DFT results

At the rev-vdW-DF2 level, the band of the bend of OH bonded to Si (the lower in wavenumber of 2 such; one mode per cell) at the reacting site after the step O-SiMe3* + SiH(NMe2)3 → O-SiH(NMe2)2* + SiMe3(NMe2) (earlier: SiMe3(NMe2) binds at O-H and loses NMe2 as HNMe2) on α-cristobalite SiO2(101) with 4.9 single silanols per nm² (1.6 nm² cell) (remark: such values missed their lab check in r2SCAN+rVV10; the product may have lower forms) shows a ν̃_harm of 1033 1/cm.

At the GGA-PBEsol level, the band of the bend of CH bonded to two C and Hf (mixed with the C-C stretch of CH bonded to two C and Hf; the 4th highest in wavenumber of 6 such; 4 modes per cell) at the reacting site after the step O-H* + HfCp2Cl2 → O-Hf(C5H5)2Cl* + HCl on hydroxylated monoclinic HfO2(-111) slab carrying 2.3 bridging and 2.3 terminal OH groups per square nanometer (1.3 nm² cell) (remark: such values missed their lab check in r2SCAN+rVV10; the product may have lower forms) shows an intensity-weighted mean harmonic frequency of 1010 1/cm.